Calculated properties

Within PBEsol, a 4-atom Cu cluster on α-cristobalite SiO2(101) with 4.9 Si-CH3 per nm² (lowest form found, unreacted with the surface) (remark: the same calculation in r2SCAN+rVV10 missed its lab check) is found to have a binding energy per atom relative to isolated adatoms (positive = bound) of 1.67 eV, a single-atom removal energy, referenced to an isolated adatom on the surface of 2.58 eV, an energy per metal atom referenced to the bulk phase of the metal of 2.06 eV, an Eb/n relative to isolated gas-phase atoms (positive = bound) of 2.02 eV and an E_frag (2 + 2 atoms, fragments adsorbed) of 1.54 eV. the clean GaN(101̄0) surface with an adsorbed Mo_2 cluster (most stable configuration found, no reaction with the surface) was studied in HSE06+D3(BJ)//r²SCAN+rVV10 (remark: the same calculation in r2SCAN+rVV10 missed its lab check), where its binding energy per atom relative to isolated adatoms (positive = bound) equals 0.94 eV, its single-atom removal energy, referenced to an isolated adatom on the surface equals 1.88 eV and its Eb/n relative to isolated gas-phase atoms (positive = bound) equals 3.52 eV. Imidazole adsorbed on bare W(110) (1.13 nm² cell) was studied in RPBE//r²SCAN+rVV10 (remark: not checked against measurements), where its molecular ΔE_ads (negative for binding) equals -1.04 eV. the gas-phase dissociation ZnPh2⁺ → ZnPh + Ph⁺ was studied in ωB97M-V//ωB97X-D3(BJ) (remark: not checked against measurements), where its ΔE_diss(0 K) equals 3.06 eV. the wet-etch step in which aqueous H₃O⁺ hydrolyzes the Si-C bond of a Si(OH)F₂-CH₂SiH₃ cluster representing SiC or SiCO (3 additional explicit water molecules, 1 M etchant, associative mechanism) was studied in ωB97M-V/SMD//B3LYP-D4 (remark: this method missed its lab check; probably too high, as the hydronium must stay beside the bond), where its largest free energy barrier at 25 °C measured from the reactants or any preceding minimum equals 188.3 kJ/mol, its log10 of the per-bond transition state theory rate in s⁻¹ at 25 °C in 1 M etchant equals -20.2 and its common logarithm of the per-bond second-order rate constant k2 in L mol⁻¹ s⁻¹ (Eyring theory, 25 °C, infinite dilution) equals -20.2. Within HSE06-D3(BJ) on r²SCAN+rVV10 geometries, a 5-layer stack of GaS in AbbA BccB CaaC AbbA BccB stacking (bottom-up stacking notation, uppercase anions) (remark: not checked against measurements) is found to have an electrostatic potential jump from the vacuum below to the vacuum above of -28.0 mV and an out-of-plane 2D polarisation (positive upwards) of -0.248 pC/m. The (2 1 0) surface plane of cubic Cu in Fm3̄m (16.0 Å slab model cut between planes separated by 0.80 Å, positions optimized in a (1×1) cell, copper site 1.43 Å deeper than the outermost atom) was studied in r2SCAN, where its atomic displacement along the outward surface normal from the bulk-truncated position equals 0.04 angstrom, its displacement parallel to the surface from the ideal bulk site equals 0.01 angstrom, its Bader charge equals 0.00 e and its shortest Cu-Cu interatomic distance equals 2.432 angstrom. Within r²SCAN+rVV10, the reaction B-N + NH3 → B-NH2 + H-N of one molecule with one B-N bond in sp²-bonded amorphous BN (in the pre-reaction complex at one representative 1.46 Å B–N bond, attacked B coordinated by 3 N, leaving N by 3 B at 106° and 128° to that bond) (remark: the glass is a bond-switching model; other bonds change too; the molecule is no longer intact at the start) is found to have a d(B–N) between the attacked and leaving atoms of 3.62 angstrom, a separation between the B under attack and the incoming molecule's N of 1.54 angstrom, a separation of the migrating hydrogen from the molecule-derived nitrogen of 1.02 angstrom and a separation between the departing nitrogen and the hydrogen being transferred of 2.96 angstrom.